When Co(CH<sub>2</sub>CHCH<sub>2</sub>)(CO)<sub>3</sub> adsorbed on (100)-oriented CoSi with Co/Si termination after predeposition of 14.1 Si atoms/nm² (1.56 nm² cell) is calculated with rev-vdW-DF2 (remark: this method missed its lab check on clean surfaces), the adsorption energy (negative if bound) is -0.59 eV.

We ran RPBE//rev-vdW-DF2 on Al(N(CH3)2)2F adsorbed on Al-terminated Al3Ti(110) (remark: the same calculation in rev-vdW-DF2 missed its lab check) and found that its adsorption energy (negative if bound) is -1.42 eV and its formation energy (against Al(s), CH4(g), NH3(g), HF(g) and H2(g)) is 1.56 eV.

When butanal adsorbed on dried amorphous SiO2, with strained, exposed Si and 1.4 free OH per nm² (coverage 0.69 per nm², intact) is calculated with ωB97M-V//r2SCAN+rVV10 (remark: the same calculation in r2SCAN+rVV10 missed its lab check; one small patch, and a learned potential made the glass; the surface is metastable, as it has a lower form; at best metastable, as a reacted form is lower in r2SCAN+rVV10), the adsorption energy (negative if bound) is -1.26 eV.

We ran rev-vdW-DF2 on CH<sub>3</sub>NH<sub>2</sub>* on Si-terminated C54-TiSi<sub>2</sub>(111) (remark: this method missed its lab check) and found that its adsorption energy (negative if bound) is -0.86 eV and its formation energy (against CH4(g), NH3(g) and H2(g)) is 0.18 eV.

We ran ωB97M-V//r2SCAN+rVV10 on pyridine adsorbed on bare Si(100), with buckled dimers (p(2×2)) (coverage 0.85 per nm², intact) (remark: the same calculation in r2SCAN+rVV10 missed its lab check) and found that its adsorption energy (negative if bound) is -2.04 eV.

When the Ti(CH<sub>3</sub>)Cl<sub>3</sub> adsorbate on the N/Ti-terminated TiN(100) facet is calculated with r2SCAN+rVV10//rev-vdW-DF2 (remark: the same calculation in rev-vdW-DF2 missed its lab check), the adsorption energy (negative if bound) is -3.93 eV and the formation energy (against Ti(s), CH4(g), HCl(g) and H2(g)) is -7.08 eV.

When the CH<sub>3</sub>CH<sub>2</sub>CH<sub>3</sub> adsorbate on the Hf/N-terminated HfN(100) facet is calculated with RPBE//rev-vdW-DF2 (remark: the same calculation in rev-vdW-DF2 missed its lab check; the program warned about an electronic state), the adsorption energy (negative if bound) is 0.30 eV and the formation energy (against CH4(g) and H2(g)) is 1.90 eV.

We ran HSE06-D3//r2SCAN+rVV10 on CF<sub>4</sub> on clean amorphous InGaZnO<sub>4</sub> (coverage 0.86 per nm², intact) (remark: not checked against measurements; one small patch, and a learned potential made the glass) and found that its adsorption energy (negative if bound) is -0.31 eV.

When Br<sub>2</sub> adsorbed on Ru(0001) precovered with 1 ML H in fcc hollows (coverage 0.99 per nm², intact) is calculated with rev-vdW-DF2 (remark: not checked against measurements; at best metastable, as a reacted form is lower in r2SCAN+rVV10), the adsorption energy (negative if bound) is -0.40 eV.

When ZrCl<sub>4</sub> on fluorinated α-Al<sub>2</sub>O<sub>3</sub>(0001), bridging F density 15.3 × 10¹⁴ cm⁻² (coverage 0.73 per nm², intact) is calculated with rev-vdW-DF2//r2SCAN+rVV10 (remark: not checked against measurements), the adsorption energy (negative if bound) is -0.30 eV.

When NiCp2 adsorbed on hydroxylated monoclinic HfO2(-111), with 2.3 terminal OH and 2.3 bridging OH per nm² (coverage 0.76 per nm², intact) is calculated with HSE06-D3//r2SCAN+rVV10 (remark: not checked against measurements), the adsorption energy (negative if bound) is -0.97 eV.

When NH3 adsorbed on hydroxylated bixbyite In2O3(111), with 3.4 bridging OH per nm² (coverage 0.56 per nm², intact) is calculated with HSE06-D3//r2SCAN+rVV10 (remark: not checked against measurements), the adsorption energy (negative if bound) is -1.10 eV.

When TaCl<sub>5</sub> adsorbed on the nitrogen-terminated (10-11) face of epsilon-phase TaN is calculated with optB88-vdW//rev-vdW-DF2 (remark: the same calculation in rev-vdW-DF2 missed its lab check), the adsorption energy (negative if bound) is -4.25 eV and the formation energy (against Ta(s), HCl(g) and H2(g)) is -8.56 eV.

When RuCp2 adsorbed on β-Si3N4(0001) with 6.0 F and 6.0 NH per nm² (coverage 0.67 per nm², intact) is calculated with RPBE-D3//r2SCAN+rVV10 (remark: not checked against measurements), the adsorption energy (negative if bound) is -0.47 eV.

When BuNH2 adsorbed on amorphous Si2N2O with 1.7 NH2, 3.4 OH and 3.4 NH per nm² (coverage 0.85 per nm², intact) is calculated with HSE06-D3//r2SCAN+rVV10 (remark: not checked against measurements; one small patch, and a learned potential made the glass; the surface is metastable, as it has a lower form), the adsorption energy (negative if bound) is -0.99 eV.

When pyridine adsorbed on the clean Mo(110) surface (coverage 0.89 per nm², intact) is calculated with rev-vdW-DF2 (remark: the same calculation in r2SCAN+rVV10 missed its lab check), the adsorption energy (negative if bound) is -2.86 eV.

We ran RPBE//rev-vdW-DF2 on atomic I adsorbed on Al/Sc-terminated Al3Sc(111) (remark: the same calculation in rev-vdW-DF2 missed its lab check) and found that its adsorption energy (negative if bound) is -2.51 eV and its formation energy (against HI(g) and H2(g)) is -1.48 eV.

When the Co(CO)<sub>4</sub> adsorbate on the Al/Co-terminated CoAl(110) facet is calculated with RPBE//rev-vdW-DF2 (remark: the same calculation in rev-vdW-DF2 missed its lab check; some starts fell apart, so it may be short-lived), the adsorption energy (negative if bound) is -2.41 eV and the formation energy (against Co(s), CH4(g), H2O(g) and H2(g)) is 6.27 eV.

When thiophene adsorbed on bare CoSi2(111), ending in a Si-Co-Si trilayer (coverage 0.91 per nm², intact) is calculated with vdW-DF2 (remark: not checked against measurements), the adsorption energy (negative if bound) is -0.15 eV.

When WCl<sub>5</sub> on the AlN(0001) surface with 3/4 ML NH<sub>2</sub> and 1/4 ML NH<sub>3</sub> on the top Al atoms (coverage 1.00 per nm², intact) is calculated with r2SCAN+rVV10 (remark: not checked against measurements; the slab has an unscreened polarization field; a bond of the surface opens), the adsorption energy (negative if bound) is -0.94 eV.

When OH(ads) on bare β-phase Ga<sub>2</sub>O<sub>3</sub>(010) (coverage 0.73 per nm², intact) is calculated with RPBE-D3//r2SCAN+rVV10 (remark: not checked against measurements; the gap nearly closes, so it's sensitive to the cell and method; the surface is metastable, as it has a lower form), the adsorption energy (negative if bound) is -3.13 eV.

We ran HSE06-D3//r2SCAN+rVV10 on acetic acid adsorbed on a free monolayer of h-BN (coverage 0.74 per nm², intact) (remark: not checked against measurements) and found that its adsorption energy (negative if bound) is -0.29 eV.

When SiCl4 adsorbed on graphite(0001) (coverage 0.77 per nm², intact) is calculated with RPA@PBEsol//r2SCAN+rVV10 (remark: not checked against measurements), the adsorption energy (negative if bound) is -0.38 eV.

When AlCl3 on clean GaSb(110) (associative (non-dissociative) adsorption at 0.63 nm⁻²) is calculated with r2SCAN+rVV10 (remark: this method missed its lab check; counts from the monomer, though the vapour can be largely dimers), the adsorption energy (negative if bound) is -1.80 eV.